Calculated properties

Formula, System, Theory, Remark, "Infrared intensity (per cell, field normal to the surface) [km/mol]"
a-SiO2 surface at a coverage of 4.1 OH/nm², "band of the O-H stretch of weakly hydrogen-bonded OH bonded to Si (one mode per cell) at the reacting site before the step O-H* + O-MoCl4* → (O)2MoCl3* + HCl (earlier: MoCl5 binds at O-H and loses Cl as HCl), cell area 1.5 nm²", r2SCAN+rVV10, "not checked against measurements; one small patch, and a learned potential made the glass", 83